Simulation summary

According to r²SCAN+rVV10, polar orthorhombic HfO2 containing Ce on 12.5% of the cation sites in a planar arrangement, adjacent cation planes normal to the a axis being filled in turn (σ = 0, Hf28Ce4O64 simulation cell, monodomain, direction 1 = longest axis, direction 3 = +P defined from the fluorite structure) (remark: not checked against measurements) has a C11 of 375 GPa, a C22 of 390 GPa, a C33 of 370 GPa, a C23 of 129 GPa, a C13 of 115 GPa and a C12 of 156 GPa.